formula; space group; method; result
NaBeSb; P63/mmc; HSE06; "calculated Eg^dir 2.13 eV; calculated fundamental gap including spin–orbit effects 1.28 eV"
TlClO3; R3m; HSE06; "calculated Eg^dir 5.66 eV; calculated fundamental gap including spin–orbit effects 5.41 eV"
Eu₃MgSi₂O₈; P2₁/c; r2SCAN; calculated Eg^dir 0.79 eV
VMoO₅(OH); P1; HSE06; calculated Eg^dir 3.09 eV